Calculated properties

Q: What does r2SCAN meta-GGA give for a neutral V_Al center in InAlN2 in P2_1, #4 (Al-rich)?
A: The formation energy is 9.3 eV.